Calculated properties

- (10-10) IrRh2NiAl4 surface (space group No. 166), thickness t = 4.8 Å: GGA-PBEsol workfunction 4.74 eV
- PtNiZn3 (space group C2/c), (001) surface, 8.6 Å film: DFT-LDA workfunction 4.88 eV
- ZrRh5Al4, (101) film, about 9 Å thick (on the ordered crystal's own axes), with Mg for the outermost Al: r²SCAN workfunction 3.66 eV
- La4CoTe2 (space group I4/mmm), (100) surface, 7.3 Å film: r²SCAN+rVV10 workfunction 2.74 eV
- (0001) Li2ZnSi surface (space group No. 194), thickness t = 12.2 Å: r²SCAN+D3(BJ) (remark: doubtful) workfunction 2.25 eV
- (100) TaRh2 surface (space group No. 65), thickness t = 5.8 Å: DFT-LDA workfunction 4.65 eV
- PdAg4Zn5 (space group P4/mmm), (110) surface, 8.8 Å film: HSE workfunction 4.59 eV
- L10 AuCu (space group P4/mmm), (101) surface, 19.9 Å film: HLE17 workfunction 5.25 eV
- (100) HfPtPdCu surface (space group No. 119), thickness t = 7.9 Å: HSE workfunction 4.41 eV
- FeCu2Al4 (space group R-3m), (0001) surface, 6.6 Å film: PBEsol+SOC workfunction 4.43 eV
- (110) RhPd4Ni4 surface (space group No. 139), thickness t = 11.2 Å: GGA-PBEsol workfunction 5.07 eV
- (001) V3Ru surface (space group No. 63), thickness t = 4.2 Å: HSE03 workfunction 4.52 eV
- (100) TiVC surface (space group No. 119), thickness t = 6.2 Å: r²SCAN workfunction 3.76 eV
- (10-10) Ti3Mo3Al2 surface (space group No. 155), thickness t = 6.1 Å: HSE workfunction 3.96 eV
- La3Pd3Ge, thin (010)-oriented layer, slab thickness of about 9 Å, indexed in the ordered cell, La atoms nearest the surface replaced with Lu: GGA-PBEsol workfunction 3.57 eV
- (100) HoRu2Si2 surface (space group No. 139), thickness t = 4.1 Å: GGA-PBEsol workfunction 4.32 eV
- (100) cobalt monosilicide surface (space group No. 14), thickness t = 7.6 Å: r²SCAN workfunction 4.71 eV; vs measured: CoSi (P213): work function 4.87 eV (polycrystal)
- (110) CaMgYZn surface (space group No. 216), thickness t = 10.4 Å: HSE workfunction 3.45 eV
- SrMgAg, (100) film, about 9 Å thick (on the ordered crystal's own axes), with Cu for the outermost Ag: GGA-PBEsol workfunction 2.99 eV
- RuRhZnSn (space group F-43m), (110) surface, 4.4 Å film: HSE workfunction 4.70 eV
- (001) Ag8Al surface (space group No. 139), thickness t = 8.1 Å: SG4 workfunction 4.24 eV
- (100) PdZrSb2 surface (space group No. 129), thickness t = 4.2 Å: r²SCAN+SOC workfunction 4.17 eV
- (110) Mg5PdAg4 surface (space group No. 123), thickness t = 9.2 Å: SOGGA workfunction 4.04 eV
- Ti2TaBi, thin (110)-oriented layer, about 12 Å thick, with antimony in place of the outermost bismuth: HSE workfunction 4.27 eV